We ran phonons alone in r²SCAN, at 300 K on Pd5TlSe [P4/mmm] and found that its mean free path of electrons at 300 K in r2SCAN is 8.1 nm.
We ran DFT (PBE) on TlSe-type In0.5Ga0.5Te [I4/mcm] (compare: elements) and found that its volume in PBE is 31.25 Å³ per atom and its formation energy in PBE is -0.299 eV per atom.
We ran r2SCAN meta-GGA on rhombohedral Lu5SbTe4 [R-3m] and found that its share of sunlight that a flat surface absorbs is 49 %, its plasmonic quality −ε1/ε2 at 800 nm is 0.73, its reflectance at 800 nm is 53 %, its transmittance of daylight through a film 10 nm thick is 60 %, its contrast of the reflectance between polarisations at 800 nm is 2 points and its ratio of the second-greatest to the greatest of the three principal plasma energies is 1.
When HoSb [Fm-3m] is calculated with PBEsol, quasi-harmonic to first order, the mean linear thermal expansion from 300 to 1000 K by PBEsol is 10.3 10⁻⁶/K, the mean linear thermal expansion at 300 K by PBEsol is 10.1 10⁻⁶/K, the mean Grüneisen parameter at 300 K by PBEsol is 1.40 and the thermal pressure coefficient at 300 K by PBEsol is 2.02 MPa/K.
We ran r2SCAN meta-GGA on ZrGeTe [P4/nmm] and found that its plasma energy in r2SCAN is 3.44 eV, its resistivity at 300 K of a square wire 8 nm wide in r2SCAN is 40.5 μΩ cm, its phonon-limited resistivity at 77 K by Ziman's formula in r2SCAN is 2.82 μΩ cm, its rise of the phonon-limited resistivity with temperature at 300 K in r2SCAN is 0.37 % per K, its Drude lifetime of the electrons at 300 K in r2SCAN is 20.4 fs and its ratio of the highest to the lowest resistivity by direction is 10.24.
We ran r²SCAN+rVV10 on hexagonal BaO [P63/mmc] and found that its volume is 24.6 Å³ per atom.
We ran rev-vdW-DF2 on rhombohedral Bi2TeBr [R-3m] and found that its formation energy is -0.34 eV per atom.
We ran r²SCAN+rVV10 on KCu4P2 [Cmmm] and found that its density is 4.97 g/cm³, its energy above competing phases is 37 meV/atom, its cohesive energy is 3.72 eV/atom and its states at Fermi level is 0.34 per eV per atom.
We ran r2SCAN meta-GGA on cubic Cd2LaLi [Fm-3m] and found that its magnetic moment is 0.00 μB per atom.
When cubic Sn2Cu [Pa-3] is calculated with r2SCAN meta-GGA, the volume is 22.3 Å³ per atom.
When hexagonal SnCsCl3 [P63/mmc] is calculated with r²SCAN+rVV10, the density is 3.58 g/cm³, the energy above competing phases is 83 meV/atom and the cohesive energy is 3.28 eV/atom. When SnCsCl3 (monoclinic, P21/c) is measured, the density is 3.46 g/cm³ (single crystal, X-ray density).
When rhombohedral HfAs2O7 [R-3] is calculated with r2SCAN meta-GGA, the electronic permittivity is 2.80, the lowest optical vibration at Γ is 42 cm⁻¹ and the highest vibration at Γ, with the longitudinal shift is 1076 cm⁻¹.